DFT (PBE) predicts that Heusler FeCo2Ge in Fm-3m (remark: without LO-TO splitting) has a maximum zone-center phonon frequency (no LO-TO splitting) of 239 cm^-1. MACE-MPA-0 (machine-learned potential) gives Na7AgB4O10 in P1 (remark: without LO-TO splitting) a maximum zone-center phonon frequency (no LO-TO splitting) of 1299 cm^-1. EAM (force field) predicts that B2 AlNi in Pm-3m (remark: without LO-TO splitting) has a maximum zone-center phonon frequency (no LO-TO splitting) of 274 cm^-1. SevenNet-l3i5 (machine-learned potential) predicts that MoAl2 in Fm-3m (remark: without LO-TO splitting) has a maximum zone-center phonon frequency (no LO-TO splitting) of 219 cm^-1. MACE-MPA-0+D3(BJ) (machine-learned potential) predicts that Sn2CO2 in I-4m2 (remark: without LO-TO splitting) has a maximum zone-center phonon frequency (no LO-TO splitting) of 573 cm^-1. DFT (PBE) gives CdMgSTe in R3m (+3% biaxial strain in the (10-10) plane, other dimensions held) (remark: without LO-TO splitting) a maximum zone-center phonon frequency (no LO-TO splitting) of 235 cm^-1. optB88-vdW gives BaAl2 in Fd-3m (remark: without LO-TO splitting) a maximum zone-center phonon frequency (no LO-TO splitting) of 222 cm^-1. PET-OMAD-S (machine-learned potential) gives HfNb3C4 in P-43m (remark: without LO-TO splitting) a maximum zone-center phonon frequency (no LO-TO splitting) of 704 cm^-1. DFT-LDA gives NaTlF4 in R-3m (remark: without LO-TO splitting) a maximum zone-center phonon frequency (no LO-TO splitting) of 453 cm^-1. DFT (PBEsol) predicts that W2Mo in P-3m1 (biaxially strained by +1.5% in the (0001) plane, cell otherwise fixed) (remark: without LO-TO splitting) has a maximum zone-center phonon frequency (no LO-TO splitting) of 214 cm^-1. DFT (r2SCAN) gives HfSiSe in P4/nmm (biaxially strained by +2% in the (001) plane, cell otherwise fixed) (remark: without LO-TO splitting) a maximum zone-center phonon frequency (no LO-TO splitting) of 329 cm^-1. DFT (PBE) gives InGaB2N4 in P-42m (remark: without LO-TO splitting) a maximum zone-center phonon frequency (no LO-TO splitting) of 883 cm^-1. DFT (PBEsol) gives WMoN2 in Pmm2 (-0.75% [010] uniaxial strain) (remark: without LO-TO splitting) a maximum zone-center phonon frequency (no LO-TO splitting) of 582 cm^-1. DFT (PBEsol) gives half-Heusler ZrNiGe (remark: without LO-TO splitting) a maximum zone-center phonon frequency (no LO-TO splitting) of 254 cm^-1. PET-OMat-S (machine-learned potential) predicts that Mn2ZrWO8 in Amm2 (remark: without LO-TO splitting) has a maximum zone-center phonon frequency (no LO-TO splitting) of 891 cm^-1. Stillinger-Weber (force field) gives Hg5Se2Te3 in Cm (remark: without LO-TO splitting) a maximum zone-center phonon frequency (no LO-TO splitting) of 206 cm^-1. DFT (r2SCAN) gives Al2PSb in P3m1 (remark: without LO-TO splitting) a maximum zone-center phonon frequency (no LO-TO splitting) of 416 cm^-1. PET-MAD-S 1.6 (machine-learned potential) gives AlB2-type ZrB2 (biaxially strained by -3.6% in the (0001) plane) (remark: without LO-TO splitting) a maximum zone-center phonon frequency (no LO-TO splitting) of 796 cm^-1. PET-OMat-S (machine-learned potential) predicts that Ta2RuNiSi2 in R-3m (remark: without LO-TO splitting) has a maximum zone-center phonon frequency (no LO-TO splitting) of 273 cm^-1. vdW-DF-C09 gives tetragonal WO3 in P4/ncc (at 4 GPa) (remark: without LO-TO splitting) a maximum zone-center phonon frequency (no LO-TO splitting) of 1072 cm^-1. PW91 gives ZnSnS2 in Pmm2 (remark: without LO-TO splitting) a maximum zone-center phonon frequency (no LO-TO splitting) of 264 cm^-1. PET-OMAD-S (machine-learned potential) predicts that W2Si3C5 in I-4m2 (remark: without LO-TO splitting) has a maximum zone-center phonon frequency (no LO-TO splitting) of 842 cm^-1. MACE-MPA-0 (machine-learned potential) predicts that Ca2PbSnO6 in Pmm2 (remark: without LO-TO splitting) has a maximum zone-center phonon frequency (no LO-TO splitting) of 636 cm^-1. PBE+D3(BJ) predicts that γ-GaSe in R3m (remark: without LO-TO splitting) has a maximum zone-center phonon frequency (no LO-TO splitting) of 309 cm^-1. Experimentally, it has a highest zone-centre phonon of 307.4 cm⁻¹ (γ, single crystal, 298 K, A1 mode, Raman scattering).